DFT results

transition-state theory on ωB97M-V//r2SCAN+rVV10 run on a-Al2O3 with a surface OH coverage of 7.2 per nm², reaction O-H* + Mo(NtBu)2(NMe2)2 → O-Mo(NtBu)2(NMe2)* + HNMe2 (Mo(NtBu)2(NMe2)2 = bis(tert-butylimido)bis(dimethylamido)molybdenum) at a full inhibitor layer of acetylacetone (enol) (bound by Hacac + OH* → C5H7O2* + H2O; 3.6 per nm²), cell footprint 1.11 nm², gas pressure set to 10 Pa (remark: not checked against measurements; a surface atom is drawn up, over an unknown barrier; an unconfirmed saddle; crowded by its periodic images; one patch of a glass that a learned potential made; the slab has a lower form; with estimated vibrations) finished: log10 of the net rate per site in s⁻¹ at 150 °C, ignoring competing reactions = -13.5, log10 of the net rate per site in s⁻¹ at 250 °C, ignoring competing reactions = -12.0, log10 of the net rate per site in s⁻¹ at 350 °C, ignoring competing reactions = -11.0